Calculated properties

According to DFT-r2SCAN, NaCl-type NaH has a mean on site force constant (Na) of 39 N/m and a mean on site force constant (H) of 33 N/m. At the DFT-r2SCAN level, KZn4(BO3)3 (P2/c) shows a mean on site force constant (K) of 22 N/m, a mean on site force constant (Zn) of 199 N/m, a mean on site force constant (B) of 622 N/m and a mean on site force constant (O) of 340 N/m. According to DFT-r2SCAN, BaCa2Zr2O7 (Imm2) has a mean on site force constant (Ba) of 73 N/m, a mean on site force constant (Ca) of 200 N/m, a mean on site force constant (Zr) of 325 N/m and a mean on site force constant (O) of 159 N/m. According to r2SCAN+rVV10, defect chalcopyrite HgIn2Te4 (I-4) has a mean on site force constant (Hg) of 62 N/m, a mean on site force constant (In) of 113 N/m and a mean on site force constant (Te) of 96 N/m. At the DFT-r2SCAN level, V3GaN (Cmcm) shows a mean on site force constant (V) of 207 N/m, a mean on site force constant (Ga) of 182 N/m and a mean on site force constant (N) of 274 N/m. According to DFT-r2SCAN, Li2SnF6 (P4_2/mnm) has a mean on site force constant (Li) of 49 N/m, a mean on site force constant (Sn) of 580 N/m and a mean on site force constant (F) of 135 N/m. According to DFT-r2SCAN, MgSeO4 (Cmce) has a mean on site force constant (Mg) of 105 N/m, a mean on site force constant (Se) of 981 N/m and a mean on site force constant (O) of 284 N/m. According to DFT-r2SCAN, KH4F5 (I41/a) has a mean on site force constant (K) of 45 N/m, a mean on site force constant (H) of 216 N/m and a mean on site force constant (F) of 220 N/m. According to DFT-r2SCAN, Mn2FeGe5 (P-4n2) has a mean on site force constant (Mn) of 173 N/m, a mean on site force constant (Fe) of 152 N/m and a mean on site force constant (Ge) of 127 N/m. According to DFT-r2SCAN, Sr5Ga6O14 (P2_1/c) has a mean on site force constant (Sr) of 120 N/m, a mean on site force constant (Ga) of 374 N/m and a mean on site force constant (O) of 210 N/m. According to DFT-r2SCAN, MgCdO2 (R-3m) has a mean on site force constant (Mg) of 141 N/m, a mean on site force constant (Cd) of 156 N/m and a mean on site force constant (O) of 144 N/m. At the r2SCAN+U level, CaVF5 (C2/c) shows a mean on site force constant (Ca) of 142 N/m, a mean on site force constant (V) of 420 N/m and a mean on site force constant (F) of 122 N/m.